DFT results

Task: estimate the r2SCAN molecular dynamics result for the recoil ejection of SiCl from the surface of pristine Si(100) in the p(2×2) buckled-dimer reconstruction after an uptake of 3.4 HCl nm⁻² (individual trajectory after a 10.13 eV surface-normal kick toward the vacuum on SiCl as a whole, linked to the slab by 3 Si–Si bonds, its Si located 1.95 Å below the uppermost atom, 1.18 nm² cell at 0 K).
Answer: surface-normal KE of SiCl at 111.53 fs 1.02 eV and surface-normal KE of SiCl at 142.33 fs 0.78 eV